Simulation summary

Co diffusion along the Σ13 (510)[001] symmetric tilt grain boundary in fcc Cu by GGA-PBEsol (remark: the same calculation in r2SCAN missed its lab check) -> ΔE_sub of Co relative to the most stable Co state there 0.00 eV, energy of the Co–vacancy complex on Cu sites above the most stable Co configuration there 0.09 eV, energy difference between the Co interstitial or interstitialcy and the most stable state of Co there 0.02 eV